## rhombohedral Zr$_3$BN (R32, no. 155)
PBEsol results
softest optical mode frequency at q = 0 (negative if unstable): 118.5 cm-1
phonon-induced electrical resistivity parallel to the basal plane at 300 K: 109.0 μΩ·cm
phonon-limited resistivity along the c axis at 300 K: 67.80 μΩ·cm
electron-phonon mass enhancement parameter λ: 0.512
electron MFP at 300 K: 2.678 nm